Task: estimate the optB88-vdW result for orthorhombic KAgF2 (space group Pmma, orthorhombic) (remark: doubtful: it includes the strain energy of another functional's geometry).
Answer: excess enthalpy over a mechanical mixture of P63/mmc AgF and P63/mmc KF 20.35 meV per atom